compound	symmetry	functional	ΔEf [eV atom⁻¹]
In2GaAlP4	Pm	PET-OMat-S (machine-learned potential)	-0.37
Ba2Co3O5	Immm	PBE+U	-1.91